First-principles data

Compound  Symmetry  System  Functional  Remark  Result
FeGaAl  Pmmm, orthorhombic  -  rMS-RPBEl  doubtful: it includes the strain energy of another functional's geometry  formation enthalpy -0.19 eV/atom
TiCo5  F-43m  on the lattice of HfCo5  PBEsol+DMFT  -  maximum long-time d-shell magnetic moment in the paramagnetic phase 1.516 μ_B; largest unscreened (instantaneous) d-shell local moment 1.834 μ_B
MnAu5  Pmmn  no spin  PBEsol  doubtful: it relaxed to a cell whose proportions differ from the given one's by over 8%  V/N 16.1 A^3/atom
Mg2Sc6O  Fm-3m, cubic  -2.4% biaxial strain in the (001) plane  HSE06  -  density of states N(E) averaged over approximately EF ± 0.2 eV 0.703 states/eV per atom; E(ε) − E(0) 8.681 meV atom⁻¹; average in-plane normal stress (+ tensile, − compressive) -2.936 GPa
Al3B3Sb4As2  P3m1, trigonal  -  HSE06  -  bulk modulus 78 GPa
B3N2As  R32, rhombohedral  -2.25% biaxial strain in the (0001) plane  r2SCAN+rVV10  -  strain perpendicular to the (0001) plane 1.107 %
YPd2Sn2  P4/nmm  -  PBEsol  -  ρ 8.467 g/cm3; average nearest-neighbor distance ⟨dNN⟩ 2.740 Å; lattice parameter along the a axis 4.402 Å; lattice constant c 10.91 Å; Pd-site bond distance averaged over the first neighbor shell 2.628 Å
ScAgS2  P3m1, trigonal  -  DD-RSH-CAM+SOC  -  calculated energy band gap 3.01 eV